Q: What does r²SCAN+U give for triclinic Yb2CoRuO6 [P-1]?
A: The sizes of spin moments (with spin-orbit coupling, Yb) is 0.60 μB, the sizes of spin moments (with spin-orbit coupling, Co) is 2.51 μB, the sizes of spin moments (with spin-orbit coupling, Ru) is 1.33 μB and the net spin moment (with spin-orbit coupling) is 0.79 μB per formula unit.

Q: What does r²SCAN+rVV10 give for monoclinic GdAt2Br [C2/m]?
A: The sizes of spin moments (with spin-orbit coupling, Gd) is 6.95 μB.

Q: What does r²SCAN give for monoclinic Gd2HfO5 [C2/c]?
A: The sizes of spin moments (with spin-orbit coupling, Gd) is 6.79 μB.

Task: estimate the r²SCAN+rVV10 result for K2ScUSe4 [P2/m].
Answer: sizes of spin moments (with spin-orbit coupling, U) 2.41 μB

Task: estimate the r²SCAN+rVV10 result for trigonal CrTeI [P3m1].
Answer: sizes of spin moments (with spin-orbit coupling, Cr) 3.20 μB, sizes of spin moments (with spin-orbit coupling, Te) 0.23 μB and net spin moment (with spin-orbit coupling) 3.01 μB per formula unit

Task: estimate the r²SCAN+U result for monoclinic BiCuNpO6 [Cc].
Answer: sizes of spin moments (with spin-orbit coupling, Cu) 0.66 μB

Task: estimate the r²SCAN+U result for orthorhombic CaVSb2O8 [Cmmm].
Answer: sizes of spin moments (with spin-orbit coupling, V) 0.80 μB

Task: estimate the r²SCAN result for monoclinic TlAg3Cl2F6 [C2/m].
Answer: sizes of spin moments (with spin-orbit coupling, Cl) 0.18 μB

Q: What does r²SCAN give for cubic Fe4RhPt [F-43m]?
A: The sizes of spin moments (with spin-orbit coupling, Fe) is 2.88 μB, the sizes of spin moments (with spin-orbit coupling, Rh) is 0.74 μB, the sizes of spin moments (with spin-orbit coupling, Pt) is 0.37 μB and the net spin moment (with spin-orbit coupling) is 12.17 μB per formula unit.

Task: estimate the r²SCAN result for tetragonal Mn3Rh4Sn [I4/mmm].
Answer: sizes of spin moments (with spin-orbit coupling, Mn) 3.92 μB, sizes of spin moments (with spin-orbit coupling, Rh) 0.47 μB and net spin moment (with spin-orbit coupling) 13.58 μB per formula unit

Task: estimate the r²SCAN+U+rVV10 result for triclinic AgCu2PuCl8 [P-1].
Answer: sizes of spin moments (with spin-orbit coupling, Cu) 0.28 μB, sizes of spin moments (with spin-orbit coupling, Pu) 3.70 μB and net spin moment (with spin-orbit coupling) 0.99 μB per formula unit

Task: estimate the r²SCAN+rVV10 result for monoclinic Na2CrHf2Te6 [C2/m].
Answer: sizes of spin moments (with spin-orbit coupling, Cr) 3.60 μB and net spin moment (with spin-orbit coupling) 3.91 μB per formula unit